First-principles data

MgBi2O6 (space group P42/mnm), Zn substituting for Bi, 1 in 8 | r²SCAN-L | total spin moment per cell 2.926 μ_B | maximum site-projected spin moment 0.354 μ_B
BrF3PdRb2 (space group Amm2, No. 38), neutral point defect V_Rb, 28-atom cell | MS1 | total spin moment per cell 1 μ_B | maximum site-projected spin moment 0.157 μ_B
K2BaThS4 (space group P2/m), neutral Ba interstitial, 32-atom cell | DFT (PBEsol) (remark: doubtful) | total spin moment per cell 0.498 μ_B | maximum site-projected spin moment 0.045 μ_B
AlNiPdRh (space group F-43m, No. 216), point defect Zn_Ni, 1 in 8 | WC (remark: doubtful) | total spin moment per cell 5.54 μ_B
barium molybdate(VI) (space group C2/c, No. 15), point defect Ca_Mo, 1 in 4 | rMS-RPBEl | total spin moment per cell 4 μ_B | maximum site-projected spin moment 0.738 μ_B
Co2CsSe2 (space group I4/mmm, No. 139), point defect Zn_Co, 10% Zn | PBEsol+SOC (remark: doubtful: the result may owe much to the strain of another method's geometry) | total spin moment per cell 19.67 μ_B | maximum site-projected spin moment 1.903 μ_B | magnitude of the largest atomic orbital magnetic moment 0.108 μ_B
BaSi2TeO8 (space group C2/m), Bi substituting for Si, 1 in 6 | rMS-RPBEl | total spin moment per cell 1 μ_B | maximum site-projected spin moment 0.501 μ_B
WMoSe2Te2 (space group P-3m1), V substituting for W, 1 in 6 | rVV10 (remark: doubtful) | total spin moment per cell 0.225 μ_B | maximum site-projected spin moment 0.128 μ_B
quadruple perovskite Al4Mn3O12Y, point defect Pb_Mn, 1 in 6 | LDA+U (remark: not the ground state; doubtful: the moment doesn't fit the electron count, so bands are partly filled on this k-mesh) | total spin moment per cell 20.41 μ_B | maximum site-projected spin moment 3.919 μ_B
antifluorite dilithium oxide, point defect Cr_Li, 1 in 32 | r2SCAN meta-GGA | total spin moment per cell 5 μ_B | maximum site-projected spin moment 3.462 μ_B
Cd2ZnSeTe2 (space group P3m1), Cl substituting for Se (next to 3 Cd and 1 Zn), 1 in 6 | DFT (PBEsol) (remark: doubtful) | total spin moment per cell 0.232 μ_B | maximum site-projected spin moment 0.011 μ_B
α-trizinc divanadate, point defect Co_V, 1 in 4 | r2SCAN meta-GGA | total spin moment per cell 4 μ_B | maximum site-projected spin moment 2.455 μ_B